First-principles data

Within HSE06, Ca$_{6}$GeO$_{8}$ (Fm-3m) is found to have a calculated widest DOS gap near the Fermi level E$_{F}$ of 4.366 eV and a calculated energy gap between occupied and unoccupied states of 4.366 eV.

A Pd$_{Au}$ center in Au$_{3}$Cu$_{2}$Zn$_{3}$ (P-62m) (1 in 9) was studied in r2SCAN, where its ΔE$_{sub}$ equals -0.6 eV.

A Mg$_{Bi}$ center (next to 6 Te) in Bi$_{3}$Te$_{2}$S (P-3m1) (1 in 18) was studied in rVV10 (remark: doubtful), where its ΔE$_{sub}$ equals -0.9 eV.

Within rev-vdW-DF2, the (100) surface of ZrPdAg (I4mm) (8.7 Å film) is found to have a density of electronic states g(E) within roughly 0.2 eV on either side of the Fermi level of 0.939 states/eV per atom.

BaIrGaO$_{6}$ (P312) was studied in MACE-MPA-0 (machine-learned potential) (remark: without LO-TO splitting), where its maximum zone-center phonon frequency (no LO-TO splitting) equals 659 cm^-1.

Within HSE06, the (110) surface of PtAg (P4/nmm) (3.9 Å film) is found to have a calculated energy band gap of 0.0 eV.

The (10-10) surface of CsMnBr3 (P63/mmc) (6.5 Å film) was studied in PBEsol+SOC (remark: not the ground state; doubtful: it includes the strain energy of another functional's geometry), where its E$_{surf}$ equals 0.1 J m-2.

Within HSE03, a (100)-oriented surface of CdZn$_{4}$O$_{5}$ (I-4) (11.0 Å film) (remark: doubtful: it includes the strain energy of another functional's geometry) is found to have an E$_{surf}$ of 1.4 J m-2.